Computed values

At the r²SCAN level, PtNb (#59) shows a compression modulus of 244 GPa.
According to r²SCAN, Ga2Cd3Ge3O12 garnet has a compression modulus of 156 GPa.
According to r²SCAN, Co7Er3CaSi7 (#129) has a compression modulus of 98 GPa.
At the r²SCAN level, GaNi14Co2Lu5Ca5Si3 (#2) shows a compression modulus of 112 GPa.
According to r²SCAN, TiRu7O16 (Immm) has a compression modulus of 262 GPa.
At the r²SCAN level, Sn5Cu3Ir2Zr4Sc (#5) shows a compression modulus of 121 GPa.
At the PBEsol level, Cu2AgLu3S6 (#157) shows a compression modulus of 84 GPa.
At the r2SCAN+rVV10 level, Be3HgBr6 (#148) shows a compression modulus of 11 GPa.
According to r2SCAN+rVV10, BiPtSb (#198) has a compression modulus of 108 GPa.
At the r2SCAN+rVV10 level, Sn2SeS3 (R-3m) shows a compression modulus of 46 GPa.
According to r²SCAN, NdAsO4 (P21/c) has a compression modulus of 116 GPa.
At the r²SCAN level, W3TeO12 (#1) shows a compression modulus of 64 GPa.
At the r²SCAN level, half-Heusler ZrNiGe (F-43m) shows a compression modulus of 150 GPa.
At the r2SCAN+U level, Mo2Ra3O9 (#166) shows a compression modulus of 94 GPa.
At the r²SCAN level, GaV4C3 (#194) shows a compression modulus of 237 GPa.
At the r²SCAN level, Sn2IrGe (#14) shows a compression modulus of 85 GPa.
According to r²SCAN, Dy2Ru2Sn (Immm) has a compression modulus of 114 GPa.
According to r²SCAN, Ru3Mn (#194) has a compression modulus of 235 GPa.
At the r²SCAN level, Al33ZnCo13Ti12 (#123) shows a compression modulus of 147 GPa.
According to r²SCAN, W2PbCaO8 (#82) has a compression modulus of 79 GPa.
In the lab, TiO2 (tetragonal) shows a bulk modulus of 210 GPa (single crystal, adiabatic, ultrasonic). According to r²SCAN, titanium(IV) oxide(B) (#12) has a compression modulus of 199 GPa.
At the r²SCAN level, Ba24IrB8O24P7 (#164) shows a compression modulus of 49 GPa.
At the r2SCAN+rVV10 level, Cd3AsCl3 (#6) shows a compression modulus of 21 GPa.
At the r²SCAN level, Pd3LaSi2 (#191) shows a compression modulus of 139 GPa.